Q: What does r²SCAN give for Mn₄Ni₇Zn (P4/mmm)?
A: The calculated density is 8.32 g/cc, the formation energy ΔE_cp relative to the most competing phases is 27 meV atom⁻¹, the cohesive energy of the solid is 4.14 eV atom⁻¹ and the density of states at the Fermi level is 0.34 per eV per atom.